With r2SCAN, from the optical spectrum, we obtain for tetragonal LaPt2O4 [P42/mmc] a plasma energy of the free electrons of 3.15 eV.
With r2SCAN, from the optical spectrum, we obtain for orthorhombic YMg3Hf12C4N12 [Fmm2] a plasma energy of the free electrons of 4.46 eV.
With r2SCAN, from the optical spectrum, we obtain for cubic Sr3LaGe4O12 [Im-3m] a plasma energy of the free electrons of 3.41 eV.
Calculations on CaLu3CO3 [R3m] with r2SCAN, from the optical spectrum yield a plasma energy of the free electrons of 3.68 eV.